DFT results

| compound | theory | remark | d_min(adatom–H) at the saddle point of the lowest-energy hopping path [angstrom] | transition-state height above the clean surface's topmost atom, for the lowest-barrier hop [angstrom] | Bader charge at the transition state of the lowest-barrier hop [e] | abs(μ_spin) on the adatom (Hirshfeld, easiest-hop saddle) [Bohr magnetons] |
|---|---|---|---|---|---|---|
| lone Ga adatom on the H-terminated 4H-SiC(0001) surface, one H per top-layer Si | r2SCAN+rVV10 | may depend on the cell and k-mesh | 2.20 | 1.92 | 0.16 | 0.68 |
| a single Ti adatom on θ-TaN(0001), with a full layer of NH in the places of the next N | rev-vdW-DF2 | an idealized termination | 1.80 | 0.24 | 1.74 | 0.00 |